Simulation summary

When tetragonal Lu8Os3O12F24 (P-4m2, tetragonal) is calculated with r2SCAN, the electronic dielectric constant is 2.26, the min ω_opt(Γ) is 28 cm-1 and the maximum phonon frequency ω_max at Γ (with NAC) is 1035 cm-1.